First-principles data

According to r2SCAN+rVV10, a CdSiP₂(320) slab [Pca2₁, orthorhombic] has a surface energy of 0.92 J m⁻². According to r2SCAN meta-GGA, Ni3Sn-type LaAl₃ [P6₃/mmc, hexagonal] has an rms Fermi velocity of 5.59 10⁵ m/s, an ω_p,a of 2.65 eV, an unscreened plasma frequency along b of 2.65 eV and a plasma energy along the c direction of 4.79 eV. According to r2SCAN meta-GGA, Ti2ReNi2Ga [Cmcm] has a theoretical E_g of 0.00 eV. At the r2SCAN+rVV10 level, Sc₄GeSe₃ [I4/mmm, tetragonal] shows an elongation of the equilibrium crystal habit of 1.05, a Wulff shape flatness of 1, a ⟨γ⟩_Wulff of 0.80 J m⁻², a nanoparticle formation energy (size 5 nm) of -1.541 eV per atom and a Wulff shape sphericity Ψ of 0.82. According to r2SCAN meta-GGA, TaFe₄Al₂ [R3̄m, rhombohedral] has a maximum atomic magnetic moment μ_max of 2.65 μB, a net magnetization of 0.00 T, a magnitude of the spin polarization at the Fermi level of 0.00 % and an energy change from FM to the most stable non-FM ordering of -29 meV per magnetic atom. According to r2SCAN meta-GGA, NbCo₆Sn₃ [P6₃/m, hexagonal] has a maximum atomic magnetic moment μ_max of 1.72 μB, a net magnetization of 0.65 T and a magnitude of the spin polarization at the Fermi level of 6 %. According to r2SCAN meta-GGA, Cs₂NaFe₂Co₁₀As₃₆ [P3̄, trigonal] has a crystallographic density D_x of 7.06 g/cm^3, an energy above the convex hull of competing phases of 74 meV per atom, an energy of cohesion of 3.43 eV per atom and a D(E_F) of 0.23 per eV per atom. At the r2SCAN meta-GGA level, CdHf2Zr2N3 [P63/mmc] shows a V/N of 14.4 Å³/atom. At the r2SCAN meta-GGA level, NaTi₃O₂N₂ [R3̄m, rhombohedral] shows a V/N of 10.0 Å³/atom. According to HSE06 hybrid DFT, CaAg₂GeS₄ [I4̄2m, tetragonal] has a theoretical min. direct gap of 2.53 eV. At the r2SCAN meta-GGA level, a W₂CoSn(001) slab [P4/nmm, tetragonal] shows a surface energy of 0.13 J m⁻². At the r2SCAN+rVV10 level, a SnGe₆(112̄0) slab [R3̄, rhombohedral] shows a surface energy of 1.14 J m⁻². According to HSE06 hybrid DFT, Ag₂HgSiSe₄ [Pc, monoclinic] has a theoretical E_g of 1.40 eV. At the DFT (PBEsol) level, Co₂CN [P6̄m2, hexagonal] shows a crystallographic density D_x of 7.61 g/cm^3, an energy above the convex hull of competing phases of 561 meV per atom and a D(E_F) of 0.89 per eV per atom. Experimentally, MgTe (wurtzite, P63mc) has a formation enthalpy of -209.3 kJ/mol (298 K). At the SCAN level, NiAs-type MgTe [P6₃/mmc, hexagonal] shows an enthalpy of formation of -0.93 eV per atom. At the r2SCAN meta-GGA level, Co₃BeSi₂ [Cmmm, orthorhombic] shows a V/N of 9.8 Å³/atom.